Calculated properties

SCAN gives GaAlTi$_{2}$O$_{6}$ (R3) (remark: doubtful: it includes the strain energy of another functional's geometry) an alloy formation enthalpy from the R3c parent compounds TiAlO$_{3}$ and TiGaO$_{3}$ of 2.377 meV per atom.